{"formula": "UCuSb2", "sg": "P4/nmm", "case": "(100) surface, 4.3 Å film", "xc": "rMS-RPBEl", "E_vac − E_F [eV]": 4.4}
{"formula": "Pd₃Bi", "sg": "Pmma", "case": "(100) facet, 7.0 Å thick film", "xc": "r2SCAN meta-GGA", "E_vac − E_F [eV]": 4.6}
{"formula": "In₄PAs₂Sb", "sg": "I-42m", "case": "(100) facet, 9.2 Å thick film", "xc": "DFT (PBEsol)", "E_vac − E_F [eV]": 4.6}
{"formula": "V₈Au", "sg": "I4/mmm", "case": "(110) facet, 18.8 Å thick film", "xc": "r²SCAN+SOC", "E_vac − E_F [eV]": 4.7}